First-principles data

Q: What does learned potential, on a structure that it relaxed and DFT didn't give for the (1 1 1) facet of Fe3Te4 [Fd-3m] (slab: large)?
A: The E_ads(H) from an ML potential on its own relaxed geometry without DFT relaxation is 0.27 eV.

Task: estimate the r2SCANh result for Zn3Be8GaTe12 [P1].
Answer: calculated E_gap 1.49 eV

Q: What does r²SCAN give for BaCu2O(AsO4) [P212121]?
A: The volume per atom is 14.3 Å3/atom.

Q: What does r2SCAN+rVV10 give for SrDy3Si4 [P21/m]?
A: The ΔEf is -0.81 eV atom⁻¹.

Task: estimate the HSE06 result for Y7ScO12 [R-3].
Answer: calculated E_gap 5.93 eV

Q: What does r²SCAN give for the (1 0 0) facet of Th4RhSn4 [P-43m]?
A: The surface formation energy is 0.75 J/m2.

Q: What does r²SCAN give for WSi [P213]?
A: The volume per atom is 14.3 Å3/atom.

Task: estimate the r²SCAN result for the (100) surface of CuIn2Sn2 [P4bm].
Answer: surface formation energy 0.43 J/m2

Task: estimate the r²SCAN result for ThU3C4 [Cmmm] (remark: the magnetic order is undecided).
Answer: magnetic moment 0.02 Bohr magnetons per atom

Task: estimate the r²SCAN result for the (0 0 1) facet of Ni5CuB6 [Amm2] (spin polarization neglected).
Answer: surface formation energy 1.81 J/m2

Task: estimate the r²SCAN result for Ga2Al4O9 [P-3c1].
Answer: ΔEf -2.89 eV atom⁻¹

Task: estimate the r²SCAN result for Na2Zr9O6N6 [C2/m].
Answer: modulus of elasticity in shear 74 GPa and Young's modulus 185 GPa

Task: estimate the r²SCAN result for Sm12ScPd11AgSn11 [Amm2].
Answer: modulus of elasticity in shear 41 GPa and Young's modulus 108 GPa

Q: What does r²SCAN give for the (0 0 1) facet of Ba5Ge3 [I4/mcm]?
A: The surface formation energy is 0.52 J/m2.

Task: estimate the r2SCAN+rVV10 result for Be3SiPS2Cl3 [I212121].
Answer: D_calc 2.32 g/cm^3 and E_coh 4.20 eV atom⁻¹

Q: What does r2SCAN+U give for Cu6HfO8 [Fm-3m]?
A: The calculated E_gap is 1.14 eV.